Computed values

DD-PBE0 on HSE06 geometries gives O on N's site next to a vacancy of Ga in wurtzite GaN (P63mc) (charge -1, spin 1/2, about C1 symmetry, nucleus: N with 4 Ga at 1.95 to 1.96 Å, 2.98 Å from the atom with the most spin) an a_iso(¹⁴N) of 3.83 MHz, a dipolar hyperfine coupling T of ¹⁴N (A∥ = A_iso + 2T) of 2.22 MHz, an e²Qq/h (¹⁴N) of 0.09 MHz and a net unpaired spin inside the atomic Voronoi polyhedron of 0.038 electrons.
r²SCAN-D4//ωB97X-D3(BJ) predicts that the gas-phase dissociation CH2(SiMe3)2 → CH2SiMe3 + SiMe3 (parent molecule: bis(trimethylsilyl)methane) (remark: not checked against measurements) has a D_0 of 3.61 eV.
B3LYP-D4/C-PCM gives the first transition state for Sn–O bond cleavage in Sn(OH)3-OSn(OH)3 (SnO2 cluster model) by HCl in water (3 further explicit waters, etchant at 1 mol/L, its parts already together, a path on which the metal first binds the new group; at this point: Sn-Cl forms and H transfer) a Sn–O distance to the leaving group of 2.150 Å, an imaginary frequency magnitude of 74 cm-1, a d(Sn–Cl) of the forming bond of 3.304 Å and an angle between the forming bond and the leaving-group bond of 70 degrees.
r2SCAN meta-GGA predicts that C on O's site in a stack of amorphous HfO2 and amorphous SiO2 between TiN(001) electrodes with 1.7 more O per nm² (2.1 Å from the electrode surface plane at interface 1 (a-HfO2), coordinated by 2 Hf + 1 Ti, 8.6×10¹³ cm⁻²) (remark: one site in one model; includes a wider rearrangement of the stack; not checked against measurements) has a defect formation energy at the Fermi energy of the electrode relative to graphite and O2 molecules of 7.07 eV.
r2SCAN meta-GGA predicts that GaN:Ca (layered hexagonal, planarity enforced, Ca = 12.5% of cations, compensating V_N = 4.17% of N sites) (fully relaxed, single Ga42Ca6N46 SQS) (remark: not checked against measurements) has a unit-cell parameter a of 3.383 Å and a lattice constant c of 4.714 Å.
B3LYP-D4/C-PCM gives the intermediate in the aqueous oxidation of the Si-Si bond of SiF-Si across the dimer of a nine-atom cage cut from Si(100) and capped with H (a cluster model of silicon) by peracetic acid (3 further explicit waters, etchant at 1 mol/L, multistep oxidation; at this point: adduct) an interatomic distance r(Si-Si) for the bond to the departing group of 2.382 Å, a new Si–O bond length of 2.001 Å and a bond angle between the newly attached and departing groups of 91 degrees.
PBE0-D3(BJ)//ωB97X-D3(BJ) predicts that gaseous Co(allyl)(CO)3 (name: (allyl)tricarbonylcobalt) (remark: not checked against measurements) has a vertical detachment energy of the rearranged anion of 2.08 eV.
CCSD(T)//ωB97X-D3(BJ) gives the gas-phase dissociative electron attachment e⁻ + SiMe3F → SiMe2F⁻ + CH3 (remark: not checked against measurements) a thermochemical reaction threshold ΔE(0 K) of 2.87 eV.
LAK ΔSCF on r²SCAN geometries gives an O atom (neighbours Ga at 1.82 Å (which has 4 O), Zn at 1.99 Å (4 O), In at 2.10 Å (5 O)) in a-InGaZnO4 (low density, 5.53 g/cc) (quenched sample no. 2, free of defects) (remark: not checked against measurements; a learned potential made the glass) a ΔE_B(O 1s) with respect to the pristine-film O average of -0.57 eV.
PBE0-D3(BJ) on r²SCAN+rVV10 geometries predicts that the reaction P-O + HCl → P-Cl + H-O of one molecule with one P-O bond in PSG with a cation fraction P/(P + Si) of 1/9 (model Si32P4O74) (one typical scissile bond of 1.56 Å, first coordination shell of the attacked P: 4 O, of the leaving O: 1 P and 1 Si subtending 144°) (remark: the glass is a bond-switching model; the highest of 2 saddles; a higher saddle may lie on the way) has a theoretical E_g (Γ point, TS) of 7.04 eV.
LDA on r²SCAN+rVV10 geometries gives a polar o-phase (Pca21) ZrO2 (101) film with 12 layers of metal ions and vacuum on both sides (polar axis along c, 3 H2O adsorbed on each surface and 1 H⁺ transferred from the positive to the negative surface per 37 Å² cell) (remark: not checked against measurements; sensitive to the arrangement of H) a difference in vacuum energy level, positively poled face minus negatively poled face of 0.08 eV.
HSE06 on r²SCAN geometries gives a Zn atom (bonded to 4 O; 3.82 Å from the defect) at interstitial H (charge +1; as a hydroxyl; nearest metals Zn at 2.4 Å, Zn at 2.4 Å, Zn at 2.4 Å, In at 2.5 Å and In at 2.7 Å) in amorphous indium-zinc oxide (1:3 In:Zn) (remark: such values missed their lab check; a learned potential made the glass; the sign means little, as η is near 1) a ⁶⁷Zn NMR quadrupolar coupling parameter C_Q of 16.3 MHz.
PBE0-D3(BJ)//ωB97X-D3(BJ) gives the reactant complex of the gas-phase reaction Al(CH3CH(CH3)O)(CH3)2 + HOSiH2OSiH2OH → Al(OSiH2OSiH2OH)(CH3)2 + CH3CH(CH3)OH (singlet; path: proton relay through the neighboring OH; second reactant: a molecular model of a pair of neighbouring silanols; surface modeled: silica) (remark: not checked against measurements) a H(298 K) − ΣH(free reactants, 298 K) of -114.2 kJ mol⁻¹.
r²SCAN-D4/SMD//B3LYP-D4 gives the aqueous cleavage of the Ge-O bond of GeF3-OSiH3 (a cluster model of SiGe's oxide) by HCl (3 further explicit waters, etchant at 1 mol/L, its parts already together, associative path) (remark: this method missed its lab check) a Gibbs free energy at 25 °C of the fifth transition structure (breaking Ge–O bond) referenced to the infinitely separated reactants of -7.6 kJ mol⁻¹ and a ΔG(separated reactants → product complex) at 25 °C of -36.1 kJ mol⁻¹.
optB86b-vdW gives a 5-layer stack of WS2 in AbA CaC BcB AbA BaB stacking (sites labeled bottom to top, uppercase for anions and lowercase for cations) (remark: not checked against measurements) an avg. ESP at layer 2 atoms minus avg. ESP at layer 1 atoms (bottom-up numbering) of 64.4 mV, an avg. ESP at layer 3 atoms minus avg. ESP at layer 2 atoms (bottom-up numbering) of 57.8 mV, an avg. ESP at layer 4 atoms minus avg. ESP at layer 3 atoms (bottom-up numbering) of 57.0 mV and an avg. ESP at layer 5 atoms minus avg. ESP at layer 4 atoms (bottom-up numbering) of -7.4 mV.
HISS gives V_O with H and F added, near the amorphous Al2O3/amorphous InGaZnO4 interface (0.2 Å from interface 1 on the amorphous InGaZnO4 side) (remark: one site in one model; a lower structure may be missing; not checked against measurements) a binding energy (positive if bound) relative to a free H atom and a free F atom (charge +2 before and after) of 8.01 eV, a binding energy (positive if bound) relative to a free H atom and a free F atom (Fermi level at the VBM of amorphous InGaZnO4) of 8.01 eV and a binding energy (positive if bound) relative to a free H atom and a free F atom (Fermi level at mid-gap of amorphous InGaZnO4) of 8.01 eV.
r²SCAN+rVV10 predicts that thiophene adsorbed on bare tungsten(110) (1.13 nm² supercell) has a shortest C–W distance between the molecule and the surface (C in the molecule, W in the surface) of 2.17 Å, a shortest S–W distance between the molecule and the surface (S in the molecule, W in the surface) of 2.47 Å, a greatest lengthening of any carbon–carbon bond in the molecule upon adsorption of 8 % and a q_Bader of the adsorbed molecule of -1.09 e.
ωB97M-V/SMD//B3LYP-D4 gives Si–F bond cleavage in SiH3-F by H2O in aqueous solution (+3 explicit H2O, pure H2O, associative) (remark: this method missed its lab check; in ωB97M-V/SMD it lies below a neighboring minimum, so is no barrier from that side) a ΔG(TS2, 2 H transfers) vs. separated reactants at 25 °C of 62.5 kJ mol⁻¹ and a Gibbs free energy of the third transition state (Si–F cleavage with 2 H transfers) relative to the separated reactants at 25 °C of 63.0 kJ mol⁻¹.
ωB97M-V with measured sublimation enthalpies and rev-vdW-DF2's formation energy of the solid gives the reaction 2 RuCp2(g) + 3 SiH4(g) → Ru2Si3(s) + 10 C2H2(g) + 6 H2(g) (remark: this method missed its lab check) a change in enthalpy on reaction, ΔH, at 298 K of 15.81 eV.
rev-vdW-DF2 predicts that one Mg atom filling a monovacancy 3.0 Å beneath the Mo(100) surface (remark: this method missed its lab check on pure metals) has a Mg-for-Mo substitution energy vs. solid magnesium and molybdenum of 0.67 eV.
r²SCAN+rVV10 predicts that Ge(100) slab with HBr uptake of 3.1 molecules per square nanometre, built from the bare p(2×2) surface with buckled dimers (1.28 nm² surface cell) (remark: this method missed its lab check on level shifts) has a modification-induced vacuum level shift, measured against the potential deep inside the slab of 0.73 eV.
PBE0-D3(BJ)//ωB97X-D3(BJ) predicts that the gas-phase dissociative ionization e⁻ + SiH(OMe)2 → SiH(OMe) + OCH3⁺ (rearranged) + 2 e⁻ (remark: not checked against measurements) has a thermochemical reaction threshold ΔE(0 K) of 10.66 eV.
CCSD(T)//ωB97X-D3(BJ) gives the removal of one iodine atom from an isolated CHBrI molecule to leave CHBr (remark: not checked against measurements; a ground state's spin is unsure; spin-contaminated) a D_0 of 2.36 eV.
transition-state theory on HSE06-D3(BJ)//r²SCAN+rVV10 gives MoCl5 adsorbed on a full inhibitor layer of butylphosphonic acid (bound by BuPO3H2 + OH* → PC4H10O3* + H2O; 3.3 per nm²), less one molecule per cell, on amorphous HfO2 with 6.7 OH per 100 Å² of surface (1.19 nm² supercell) (remark: not checked against measurements; one patch of a glass that a learned potential made; with estimated vibrations) an Arrhenius activation energy for molecular desorption (400 °C) of 1.47 eV, a log10 of the rate coefficient for molecular desorption in s⁻¹ at 250 °C of 4.9, a log10 of the rate coefficient for molecular desorption in s⁻¹ at 400 °C of 8.1 and a log10 of the rate coefficient for molecular desorption in s⁻¹ at 550 °C of 10.1.